Simulation summary

Formula & Case & Functional & Remark & Result \\
\hline
displacement of 2 H$_{2}$O from [TiO(H$_{2}$O)$_{5}$]²⁺(aq) by C$_{3}$H$_{6}$O$_{3}$(aq) to form [Ti(C$_{3}$H$_{5}$O$_{3}$)(OH)(H$_{2}$O)$_{3}$]²⁺(aq) & ligand, in any protonation state: L-lactate & DLPNO-CCSD(T)/CBS//B3LYP-D4 plus ωB97M-V/SMD solvation with no outer waters & not checked against measurements, and ωB97M-V/SMD's mean absolute error on binding constants is 9.3 log units & log10 of the equilibrium constant at 25 °C -7.8 \\
the aqueous equilibrium [Ru(OH)4(H2O)2] + C2H4O2 ⇌ [Ru(C2H3O2)(OH)3(H2O)2] + H2O & ligand, in any protonation state: acetate & r²SCAN-D4/SMD//B3LYP-D4 with no outer waters & not checked against measurements, and ωB97M-V/SMD's mean absolute error on binding constants is 9.3 log units & log10 of the equilibrium constant at 25 °C 5.3 \\
the aqueous equilibrium [Ti(C5H7O2)(OH)(H2O)3]²⁺ + C5H8O2 ⇌ [Ti(C5H7O2)2(H2O)2]²⁺ + 2 H2O & ligand, in any protonation state: acetylacetonate & ωB97M-V/SMD//B3LYP-D4 with no outer waters & not checked against measurements, and ωB97M-V/SMD's mean absolute error on binding constants is 9.3 log units & log10 of the equilibrium constant at 25 °C 1.0; standard Gibbs energy of reaction at 25 °C -5.5 kJ/mol \\
formation of [Pt(C$_{3}$H$_{4}$N$_{2}$)(OH)$_{4}$(H$_{2}$O)] and H$_{2}$O from [Pt(OH)$_{4}$(H$_{2}$O)$_{2}$] and C$_{3}$H$_{4}$N$_{2}$ in aqueous solution & ligand, in any protonation state: pyrazole & DLPNO-CCSD(T)/CBS//B3LYP-D4 plus ωB97M-V/SMD solvation with no outer waters & not checked against measurements, and ωB97M-V/SMD's mean absolute error on binding constants is 9.3 log units & log10 of the equilibrium constant at 25 °C 10.6 \\
the aqueous equilibrium [CrO2(OH)2] + C2H2O4 ⇌ [CrO2(C2O4)(H2O)] + H2O & ligand, in any protonation state: oxalate & ωB97M-V/C-PCM//B3LYP-D4 with no outer waters & not checked against measurements, and ωB97M-V/SMD's mean absolute error on binding constants is 9.3 log units & log10 of the equilibrium constant at 25 °C -5.8 \\
[Ge(OH)$_{6}$]2- + C$_{2}$H$_{4}$O$_{3}$ = [Ge(C$_{2}$H$_{2}$O$_{3}$)(OH)$_{4}$]2- + 2 H$_{2}$O (aqueous) & ligand, in any protonation state: glycolate & ωB97M-V/SMD//B3LYP-D4 with 12 explicit outer waters plus a DLPNO-CCSD(T) correction found without them & not checked against measurements, and ωB97M-V/SMD's mean absolute error on binding constants is 2.5 log units & log10 of the equilibrium constant at 25 °C 12.6 \\
formation of [RuO$_{2}$(H$_{2}$PO$_{4}$)(OH)(H$_{2}$O)] and H$_{2}$O from [RuO(OH)$_{4}$] and H$_{3}$PO$_{4}$ in aqueous solution & ligand, in any protonation state: phosphate & ωB97M-V/SMD//B3LYP-D4 with 12 explicit outer waters & not checked against measurements, and ωB97M-V/SMD's mean absolute error on binding constants is 2.5 log units; a structure keeps a stray imaginary mode; a closed shell was kept, though an open one is lower & log10 of the equilibrium constant at 25 °C -0.5; standard Gibbs energy of reaction at 25 °C 3.1 kJ/mol \\
complex formation equilibrium C$_{2}$H$_{4}$O$_{2}$ + [Hf(C$_{2}$H$_{3}$O$_{2}$)(OH)(H$_{2}$O)$_{4}$]²⁺ ⇌ [Hf(C$_{2}$H$_{3}$O$_{2}$)$_{2}$(H$_{2}$O)$_{4}$]²⁺ + H$_{2}$O in aqueous medium & ligand, in any protonation state: acetate & ωB97M-V/SMD//B3LYP-D4 with 12 explicit outer waters plus a DLPNO-CCSD(T) correction found without them & not checked against measurements, and ωB97M-V/SMD's mean absolute error on binding constants is 2.5 log units & log10 of the equilibrium constant at 25 °C 3.4 \\
formation of [Te(C$_{3}$H$_{3}$O$_{4}$)(OH)$_{3}$(H$_{2}$O)] and H$_{2}$O from [TeO(OH)$_{2}$(H$_{2}$O)$_{2}$] and C$_{3}$H$_{4}$O$_{4}$ in aqueous solution & ligand, in any protonation state: malonate & ωB97M-V/SMD//B3LYP-D4 with 12 explicit outer waters & not checked against measurements, and ωB97M-V/SMD's mean absolute error on binding constants is 2.5 log units & log10 of the equilibrium constant at 25 °C 2.6; standard Gibbs energy of reaction at 25 °C -14.8 kJ/mol \\
ligand exchange [WO(OH)₃(H₂O)₂] + C₃H₄O₄ → [WO(C₃H₂O₄)(OH)(H₂O)₂] + 2 H₂O in water & ligand, in any protonation state: malonate & ωB97M-V/C-PCM//B3LYP-D4 with no outer waters & not checked against measurements, and ωB97M-V/SMD's mean absolute error on binding constants is 9.3 log units & log10 of the equilibrium constant at 25 °C 5.6 \\
formation of [Hf(C$_{4}$H$_{6}$NO$_{4}$)(OH)$_{3}$(H$_{2}$O)$_{2}$] and H$_{2}$O from [Hf(OH)$_{4}$(H$_{2}$O)$_{2}$] and C$_{4}$H$_{7}$NO$_{4}$ in aqueous solution & ligand, in any protonation state: L-aspartate & r²SCAN-D4/SMD//B3LYP-D4 with no outer waters & not checked against measurements, and ωB97M-V/SMD's mean absolute error on binding constants is 9.3 log units & log10 of the equilibrium constant at 25 °C 7.9 \\
[Ge(C$_{2}$H$_{4}$NO$_{2}$)(OH)$_{5}$]²⁻ + C$_{2}$H$_{5}$NO$_{2}$ ⇌ [Ge(C$_{2}$H$_{4}$NO$_{2}$)$_{2}$(OH)$_{4}$]²⁻ + H$_{2}$O in water & ligand, in any protonation state: glycinate & r²SCAN-D4/SMD//B3LYP-D4 with no outer waters & not checked against measurements, and ωB97M-V/SMD's mean absolute error on binding constants is 9.3 log units & log10 of the equilibrium constant at 25 °C 1.1 \\
complexation reaction [MoO$_{4}$]²⁻ + C$_{6}$H$_{6}$O = [MoO$_{3}$(C$_{6}$H$_{5}$O)(OH)]²⁻ in water & ligand, in any protonation state: phenolate & r²SCAN-D4/SMD//B3LYP-D4 with 12 explicit outer waters & not checked against measurements, and ωB97M-V/SMD's mean absolute error on binding constants is 2.5 log units & log10 of the equilibrium constant at 25 °C -6.1 \\
the aqueous equilibrium [Sb(H3SiO4)(OH)2] + H4SiO4 ⇌ [Sb(H3SiO4)2(OH)(H2O)] & ligand, in any protonation state: silicate & ωB97M-V/SMD//B3LYP-D4 with 12 explicit outer waters plus a DLPNO-CCSD(T) correction found without them & not checked against measurements, and ωB97M-V/SMD's mean absolute error on binding constants is 2.5 log units & log10 of the equilibrium constant at 25 °C -0.4 \\
reaction of [Zr(OH)$_{4}$(H$_{2}$O)$_{2}$] with C$_{6}$H$_{6}$O$_{3}$ in water to give [Zr(C$_{6}$H$_{5}$O$_{3}$)(OH)$_{3}$(H$_{2}$O)] and 2 H$_{2}$O & ligand, in any protonation state: maltolate & ωB97M-V/C-PCM//B3LYP-D4 with no outer waters & not checked against measurements, and ωB97M-V/SMD's mean absolute error on binding constants is 9.3 log units & log10 of the equilibrium constant at 25 °C 8.7 \\
reaction of [Sn(C$_{6}$H$_{4}$O$_{2}$)(OH)$_{2}$(H$_{2}$O)$_{2}$] with C$_{6}$H$_{6}$O$_{2}$ in water to give [Sn(C$_{6}$H$_{4}$O$_{2}$)$_{2}$(H$_{2}$O)$_{2}$] and 2 H$_{2}$O & ligand, in any protonation state: catecholate & PBE0-D3(BJ)/SMD//B3LYP-D4 with 12 explicit outer waters & not checked against measurements, and ωB97M-V/SMD's mean absolute error on binding constants is 2.5 log units & log10 of the equilibrium constant at 25 °C 2.0 \\
the aqueous equilibrium [TaO(OH)4(H2O)]⁻ + C3H6O3 ⇌ [Ta(C3H4O3)(OH)4]⁻ + 2 H2O & ligand, in any protonation state: L-lactate & ωB97M-V/C-PCM//B3LYP-D4 with no outer waters & not checked against measurements, and ωB97M-V/SMD's mean absolute error on binding constants is 9.3 log units & log10 of the equilibrium constant at 25 °C 13.9 \\
complex formation equilibrium C$_{2}$H$_{4}$O$_{2}$ + [TiO(C$_{2}$H$_{4}$O$_{2}$)(H$_{2}$O)$_{4}$]²⁺ ⇌ [TiO(C$_{2}$H$_{4}$O$_{2}$)$_{2}$(H$_{2}$O)$_{3}$]²⁺ + H$_{2}$O in aqueous medium & ligand, in any protonation state: acetate & r²SCAN-D4/SMD//B3LYP-D4 with 12 explicit outer waters & not checked against measurements, and ωB97M-V/SMD's mean absolute error on binding constants is 2.5 log units & log10 of the equilibrium constant at 25 °C -1.7 \\
the aqueous equilibrium [MoO(OH)3(H2O)] + HSO4⁻ + H⁺ ⇌ [MoO(SO4)(OH)(H2O)3] & ligand, in any protonation state: sulfate & ωB97M-V/SMD//B3LYP-D4 with no outer waters and a literature proton hydration energy & not checked against measurements, and ωB97M-V/SMD's mean absolute error on binding constants is 9.3 log units & log10 of the equilibrium constant at 25 °C -0.6; standard Gibbs energy of reaction at 25 °C 3.7 kJ/mol \\
[Hf(C$_{2}$H$_{4}$NO$_{2}$)(OH)$_{5}$]²⁻ + C$_{2}$H$_{5}$NO$_{2}$ ⇌ [Hf(C$_{2}$H$_{4}$NO$_{2}$)$_{2}$(OH)$_{4}$]²⁻ + H$_{2}$O in water & ligand, in any protonation state: glycinate & PBE0-D3(BJ)/SMD//B3LYP-D4 with no outer waters & not checked against measurements, and ωB97M-V/SMD's mean absolute error on binding constants is 9.3 log units & log10 of the equilibrium constant at 25 °C 3.4 \\
[Ge(OH)$_{6}$]2- + C$_{3}$H$_{6}$O$_{3}$ = [Ge(C$_{3}$H$_{4}$O$_{3}$)(OH)$_{4}$]2- + 2 H$_{2}$O (aqueous) & ligand, in any protonation state: L-lactate & DLPNO-CCSD(T)/CBS//B3LYP-D4 plus ωB97M-V/SMD solvation with no outer waters & not checked against measurements, and ωB97M-V/SMD's mean absolute error on binding constants is 9.3 log units & log10 of the equilibrium constant at 25 °C 15.5 \\
ligand substitution in aqueous medium ([Ru(OH)$_{4}$(H$_{2}$O)$_{2}$] + H⁺ + NO$_{3}$⁻ ⇄ [Ru(NO$_{3}$)(OH)$_{3}$(H$_{2}$O)$_{2}$] + H$_{2}$O) & ligand, in any protonation state: nitrate & LC-ωPBE-D3(BJ)/SMD//B3LYP-D4 with no outer waters and a literature proton hydration energy & not checked against measurements, and ωB97M-V/SMD's mean absolute error on binding constants is 9.3 log units & log10 of the equilibrium constant at 25 °C 4.8 \\
aqueous-phase equilibrium with reactants [VO(C$_{2}$H$_{5}$NO$_{2}$)(OH)$_{2}$(H$_{2}$O)$_{2}$]⁺ + C$_{2}$H$_{5}$NO$_{2}$ and products [VO$_{2}$(C$_{2}$H$_{5}$NO$_{2}$)$_{2}$(H$_{2}$O)]⁺ + 2 H$_{2}$O & ligand, in any protonation state: glycinate & r²SCAN-D4/SMD//B3LYP-D4 with no outer waters & not checked against measurements, and ωB97M-V/SMD's mean absolute error on binding constants is 9.3 log units & log10 of the equilibrium constant at 25 °C 4.0 \\
the aqueous equilibrium [TiO(OH)4]²⁻ + C7H6O3 ⇌ [Ti(C7H4O3)(OH)4]²⁻ + H2O & ligand, in any protonation state: salicylate & PBE0-D3(BJ)/SMD//B3LYP-D4 with no outer waters & not checked against measurements, and ωB97M-V/SMD's mean absolute error on binding constants is 9.3 log units & log10 of the equilibrium constant at 25 °C 12.5 \\